Simulation summary

Calculations on CaRh$_{5}$In$_{4}$ (C2/m) with DFT (PBEsol) yield a bulk modulus of 152 GPa.
With r2SCAN+rVV10, we obtain for CsAs2S3 (Imm2) a bulk modulus of 8 GPa.